We ran HSE06 hybrid DFT on a Pd substitutional on Cu (PdCu) (next to 4 Cr and 8 Pt) in intermetallic CrPt4Cu3 (C2/m, No. 12) (1 in every 12 substituted) (remark: doubtful: it includes the strain energy of another functional's geometry) and found that its energy of substitution is 0.19 eV.